| crystal | method | remark | reaction energy E_rxn, non-interacting separate adsorbates [eV] |
|---|---|---|---|
| Mo(CH2CHCH2)(CO)* → Mo(CO)* + CH2CHCH2* on Mo(111) | r2SCAN+rVV10//rev-vdW-DF2 | this method puts whole depositions too far uphill | 0.40 |
| elementary step CH2CHCH2* + * → CH2CHCH* + H* on Ru(0001) | RPBE//rev-vdW-DF2 | not checked against measurements | -0.26 |